Calculated properties

PBEsol ΔSCF on r2SCAN+rVV10 geometries run on HfO2(-111) (monoclinic, clean surface), F atom (bonded to C; one of 2 alike) of intact adsorbed CHF3, coverage 0.76 per nm² (remark: its lab check passed, but had no case like this) finished: F 1s binding energy (referenced to the vacuum level of the adsorbate-free surface, calibrated to one measured line) = 694.11 eV
rev-vdW-DF2 run on pristine NiAl(110), ordered monolayer of the phosphonic acid C8H19O3P (R-PO(OH)2 → RPO3* + H2, R = octyl), 3.46 molecules per nm², 2 per cell (remark: the molecules pull a cation off the surface, and may etch it) finished: number of gauche defects in the chains = 0 per cell, average number of molecule–surface bonds = 4 per molecule, average adsorbate–substrate bond length d(O–Al) = 1.89 angstrom, d(O_mol–Ni_surf) = 2.28 angstrom
RPBE ΔSCF on r2SCAN+rVV10 geometries run on clean RuAl(110) surface, C atom (bonded to H, 2 C and Co; one of 4 alike) of intact adsorbed CoCp2, coverage 1.00 per nm² (remark: its lab check passed, but had no case like this; partly dissociated, with a bond stretched by over 18%; may be in another magnetic state; at best metastable, as a reacted form is lower) finished: C 1s binding energy (referenced to the Fermi level, calibrated to one measured line) = 283.93 eV
PBE0-D3(BJ)//ωB97X-D3(BJ) run on the gas-phase protolysis YCl3 + (CH3)3CNH2 → Y((CH3)3CNH)Cl2 + HCl (remark: the same calculation in ωB97M-V missed its lab check on transition metals' reaction enthalpies) finished: enthalpy of reaction at 298 K = 110.0 kJ/mol
HSE06 run on wurtzite ZnO, (Ga(Zn)–v(Zn)) defect complex, in its lowest form at each charge (remark: not checked against measurements) finished: variation in defect formation energy with Fermi level at the top of the valence band, charge state +1, isotropic volume change of -1.5% = 58 meV, variation in defect formation energy with Fermi level at the top of the valence band, charge state +1, isotropic volume change of +1.5% = -75 meV, change in defect formation energy at -2% biaxial strain in the (001) plane for charge state +1, with the Fermi level at the VBM = 35 meV, change in defect formation energy at +2% biaxial strain in the (001) plane for charge state +1, with the Fermi level at the VBM = -121 meV, formation energy at -1% strain under [100] uniaxial stress relative to the unstrained crystal, charge state +1, energetically most favourable orientation, Fermi level at the valence band maximum = 22 meV, formation energy at +1% strain under [100] uniaxial stress relative to the unstrained crystal, charge state +1, energetically most favourable orientation, Fermi level at the valence band maximum = -4 meV
ωB97X-D3(BJ) run on gas-phase oxidative addition Mo(CH2CHCH2)Cp(CO) + CH4 → MoH(CH2CHCH2)(CH3)Cp(CO) (remark: the path may end in a higher isomer of the product) finished: q_Hirshfeld(Mo) in the product = 0.42 e
r²SCAN run on ZrSi2 in No. 63, vacancy-mediated Cu diffusion, on Zr's site, paired with a vacancy of Zr, axes c < a < b (remark: not checked against measurements) finished: vacancy–solute binding energy, positive for attraction = -0.08 eV
ωB97X-D3(BJ) run on vapor-phase oxidative addition (OA) step Pt(CH3)2(CO)2 + SiH2Cl2 → Pt(SiH2Cl)(CH3)2Cl(CO)2 (remark: the path may end in a higher isomer of the product) finished: q_Hirshfeld(Pt) in the product = 0.39 e
ωB97M-V/SMD//B3LYP-D4 run on first intermediate in the aqueous cleavage of the Ta-O bond of TaO(OH)2-OTaO(OH)2 (a cluster model of Ta2O5) by HO2⁻ (keeping its O-O bond), 3 further explicit waters, etchant at 1 mol/L, a path on which the metal first binds the new group; at this point: with the bond whole and a new group other than water on the metal finished: WBI(Ta–O_leaving) = 0.69
HSE06 on r2SCAN geometries run on amorphous In-Ga oxide (In:Ga = 1:5), O atom (bonded to 3 Ga at 1.85 to 1.89 Å) (the higher in coupling of 2 such), defect-free, quenched sample 4 (remark: such values missed their lab check; a learned potential made the glass) finished: ¹⁷O C_Q = 6.83 MHz
r²SCAN run on Ga-Zn-O in the amorphous phase (Ga:Zn at. ratio 2:1), Zn atom (bonded to 3 O at 1.86 to 1.93 Å), defect-free, quenched sample 8 (remark: such values missed their lab check; a learned potential made the glass) finished: zinc-67 quadrupolar coupling C_Q = 49.8 MHz, asymmetry parameter η of the electric field gradient tensor = 0.48
r²SCAN run on amorphous In2O3, O atom (bonded to 4 In; 3.28 Å from the defect) at an O vacancy (charge +2; the missing O was bonded to 4 In; nearest metals In at 2.1 Å, In at 2.3 Å, In at 2.6 Å, In at 2.7 Å and In at 3.3 Å) (remark: such values missed their lab check; a learned potential made the glass) finished: ¹⁷O C_Q = 1.11 MHz, asymmetry parameter η of the electric field gradient tensor = 0.68
ωB97X-D3(BJ) run on vapor-phase oxidative addition (OA) step Co(CO)3 + Cl2 → CoCl2(CO)3 (remark: the path may end in a higher isomer of the product) finished: entropy change of the reaction at 298 K and 1 bar = -134.0 J/(mol K), zero-point energy correction to the reaction enthalpy = 3.9 kJ/mol
r2SCAN ΔSCF run on HfZrO4 in Pc, C on O's site next to Y on Zr's site, polar orthorhombic phase, Hf and Zr in alternate (001) planes, charge +1, on the O site with 2 Zr at 2.04 to 2.16 Å and 1 Hf at 2.13 Å, atom: C with 2 O at 1.49 to 1.50 Å, 2 Hf at 2.11 to 2.33 Å and 1 Y at 2.60 Å, part of the defect (remark: such values missed their lab check) finished: C 1s core-level shift with respect to C_O in the -2 charge state = 5.27 eV, initial-state contribution to the C 1s core-level shift relative to substitutional C on the O site in charge state -2 = 4.67 eV, core-hole screening contribution to the C 1s binding-energy shift with respect to substitutional C_O with charge -2 = 0.60 eV
r²SCAN run on In-Zn-O in the amorphous phase (In:Zn at. ratio 1:1), O atom (bonded to 3 In; to 3 In and 1 Zn without the defect; 2.71 Å from the defect) at interstitial H (charge +1; as a hydroxyl; nearest metals Zn at 2.5 Å, Zn at 2.5 Å, In at 2.7 Å, In at 3.0 Å and In at 3.0 Å) (remark: not checked against measurements; a learned potential made the glass; without the cell's charged background, about 0.2 eV higher per unit of positive charge; with the core hole its sign may differ) finished: initial-state O 1s binding energy relative to the average for oxygen in the defect-free film = -0.16 eV, initial-state chemical shift of the O 1s XPS binding energy from the same atom's defect-free value = -0.22 eV
LAK on r2SCAN geometries run on Ga-Zn-O in the amorphous phase (Ga:Zn at. ratio 5:1), Ga atom (bonded to 4 O; to 5 O without the defect; 1.93 Å from the defect) at an O vacancy (charge +2; the missing O was bonded to 3 Ga; nearest metals Ga at 1.8 Å, Ga at 1.9 Å, Ga at 2.6 Å, Ga at 3.2 Å and Ga at 3.3 Å) (remark: such values missed their lab check; a learned potential made the glass; includes a lasting rearrangement of the glass) finished: nuclear quadrupole coupling constant C_Q of ⁷¹Ga = 17.4 MHz
r2SCAN+rVV10 run on hydroxylated α-cristobalite SiO2(101) (single silanols, 4.9 OH/nm²), O atom (in C3H9O4Si; bonded to O and C; accepting an H bond from O) of the adsorbed product of the step O-SiMe2(OMe)* + O3 → O-SiMe(OMe)(OOOMe)* (earlier: SiMe2(OMe)2 binds at O-H and loses OMe as MeOH), coverage 0.61 per nm² (remark: the product may have lower forms) finished: d_O-O = 1.43 angstrom, O–C bond length = 1.43 angstrom, r(H···A) as hydrogen-bond acceptor from O–H = 1.97 angstrom, height along the surface normal, measured from the adsorbate-free slab's topmost heavy atom = 1.1 angstrom
r²SCAN run on excess V atom in non-crystalline Si3N4, charge +4, mean over cells' lowest sites (remark: this method missed its lab check; a learned potential made the glass; charge or spin leaves the guest in some cells; the guest binds to a flaw of the glass in some cells) finished: d_NN of V = 1.86 angstrom
r2SCAN ΔSCF on r2SCAN+rVV10 geometries run on pristine am-Al2O3 surface, O atom (bonded to C) of intact adsorbed CO, coverage 0.90 per nm² (remark: not checked against measurements; one small patch, and a learned potential made the glass; less sure, as electrons probably drifted into a level that the hole pulls down) finished: O 1s binding energy minus that of O bonded to C in gaseous CO = -1.04 eV, final-state component ΔE_final of the O 1s shift from O bonded to C in CO gas = -2.55 eV
binary-encounter-Bethe (BEB) theory on Hartree-Fock orbitals with an ωB97M-V threshold run on gaseous ZnH2, name: zinc dihydride (remark: this method missed its lab check) finished: maximum total ionisation cross section by electron impact = 3.86 Å²
HSE06 run on hexagonal La2O3 in P-3m1, Fe on La's site, charge +2, spin 7/2, about Cs symmetry, nucleus: O with 1 Fe at 1.91 Å and 3 La at 2.36 to 2.43 Å, 1.91 Å from the atom with the most spin finished: isotropic ¹⁷O HFCC = -8.68 MHz, electron–nuclear dipolar coupling constant T for ¹⁷O (A∥ = A_iso + 2T) = -1.91 MHz, oxygen-17 quadrupole coupling constant (QCC) = -1.95 MHz, η_Q = 0.05, atomic spin population (Voronoi partitioning) = 0.190 electrons, site-projected net spin of s character (PAW sphere) = 0.008 electrons
PBEsol run on a 4-atom W cluster on bare monoclinic WO3(001), lowest form found, unreacted with the surface (remark: the same calculation in r2SCAN+rVV10 missed its lab check; may include a change of the surface itself; an atom lies within the surface; includes a change of depth between the clusters; rests on an intact structure that is metastable against reacting with the surface) finished: E_2 + E_2 − E_N (adsorbed clusters, N the total number of atoms) = -0.10 eV
HSE06 (relaxed in HSE06) run on interstitial H in amorphous In-Ga-Zn oxide (In:Ga:Zn = 5:1:6), 162-atom sample no. 6 (remark: a learned potential made the glass; the activation energy is too high, to judge by measurements) finished: long-range migration enthalpy E_m from the ground-state site, q = +1 = 1.02 eV
HSE06 ΔSCF on r2SCAN+rVV10 geometries run on clean GaN(10-10) surface, Al atom (bonded to O and 2 C, and to N of the surface) of intact adsorbed AlMe2(OiPr), coverage 1.01 per nm² (remark: its lab check passed, but had no case like this; its calibration, in a metal, may not carry over; at best metastable, as a reacted form is lower) finished: Al 2p3/2 binding energy (referenced to the vacuum level of the adsorbate-free surface, calibrated to one measured line) = 77.42 eV
LAK on r2SCAN geometries run on amorphous multicomponent oxide with In, Ga and Zn cations in a mole ratio of 10:1:1, O atom (bonded to 3 In; 3.32 Å from the defect) at an O vacancy (charge +2; the missing O was bonded to 2 In and 1 Zn; nearest metals Zn at 1.9 Å, In at 2.2 Å, In at 2.3 Å, In at 3.2 Å and In at 3.5 Å) (remark: such values missed their lab check; a learned potential made the glass) finished: ¹⁷O C_Q = 2.55 MHz
r2SCAN+rVV10 run on diamond(111) with H covering the rest of the surface, reaction NH2* → NH* + H* (decomposition of an adsorbed fragment; the group's H moves to a surface C atom that is two bonds from its site) at two neighbouring top atoms (C-NH2 and bare C), 0.88 nm² cell finished: product bond length r(H–C) for the newly formed bond = 1.11 angstrom
rev-vdW-DF2 on r2SCAN+rVV10 geometries run on amorphous Si2N2O, reaction Si-O + H2S → Si-SH + H-O of one molecule with one Si-O bond, mean over 3 typical bonds (remark: barely checked against measurements; a learned potential made the glass; probably about 0.2 eV too low, to judge by coupled cluster on molecules; at some sites the attacked bond doesn't fully break; at some sites a higher saddle may lie on the way) finished: E_TS (vs. free gas + empty glass) = 3.54 eV
r2SCAN+rVV10 run on (001)-oriented m-ZrO2 (P21/c) between two iridium (110) electrodes shorted to each other, 8 cation planes thick, clamped to the polar phase's lattice, twofold axis a along the polar phase's long axis, fcc Ir strained to fit the film, abrupt single-domain model, planes counted from an interface, mean of both sides (remark: not checked against measurements) finished: average Bader charge of the cations in cation plane 1 = 2.53 e, average Bader charge of the cations in cation plane 2 = 2.67 e, average Bader charge of the cations in cation plane 3 = 2.67 e, average Bader charge of the cations in cation plane 4 = 2.67 e
HSE06 run on wurtzite AlN in No. 186, Be(Al), charge 0, spin 1/2, about C3v symmetry, nucleus: N with 4 Al at 1.89 to 1.90 Å, 2.88 Å from the atom with the most spin, mean of 3 alike finished: ¹⁴N Fermi contact hyperfine constant = 3.55 MHz, axial part b of the ¹⁴N hyperfine interaction (A∥ = a_iso + 2b) = 2.45 MHz, quadrupolar coupling constant C_Q for nitrogen-14 = 0.18 MHz, η_Q = 0.43, atomic spin population (Voronoi partitioning) = 0.042 electrons, site-projected net spin of s character (PAW sphere) = 0.002 electrons
harmonic transition-state theory on rev-vdW-DF2 run on reaction Ni(CO)4* → Ni(CO)3* + CO* on Ni-terminated δ-Ni2Si(100) (axes b < a < c) precovered with 7.6 H per nm², 1.05 nm² cell (remark: this method missed its lab check on clean surfaces' barriers; the layer rearranges into a higher form than its reference, and a lower one may exist; an adsorbed state may be short-lived; it may split as it lands; the barrier may be too high, as the path starts above the reactants' lowest state; may be too fast, as any rise to the separated fragments isn't counted) finished: log10 of the forward rate coefficient in s⁻¹ at 200 °C = 6.7, log10 of the forward rate coefficient in s⁻¹ at 300 °C = 7.7, log10 of the forward rate coefficient in s⁻¹ at 400 °C = 8.4
ωB97X-D3(BJ) run on product complex for the gas-phase ligand-exchange reaction RhCl3 + SiH2I2 → RhCl2I + SiH2ClI, singlet finished: length of the extra rhodium-silicon bond connecting the two reaction partners = 2.38 angstrom, order of the additional rhodium-silicon bond between the two reacting species from Mayer analysis = 0.56, length of the extra rhodium-hydrogen bond connecting the two reaction partners = 1.67 angstrom, order of the additional rhodium-hydrogen bond between the two reacting species from Mayer analysis = 0.38, length of the extra rhodium-iodine bond connecting the two reaction partners = 2.77 angstrom, order of the additional rhodium-iodine bond between the two reacting species from Mayer analysis = 0.45
RPBE//rev-vdW-DF2 run on reaction Rh(C2H4)2(Cp)* → Rh(cyclo[CCHCHCHCH])(C2H4)2* + H* on Rh(111) precovered with 7.6 CO per nm², 1.57 nm² cell finished: ΔE_TS relative to the clean surface (gas-phase reference for both) = 0.38 eV